Simulation summary

## gas-phase dissociation MoCpMe(CO)3⁻ (rearranged) → MoMe(CO)3 + Cp⁻
ωB97M-V//ωB97X-D3(BJ) results
remark: not checked against measurements
fragmentation energy at 0 K: 3.20 eV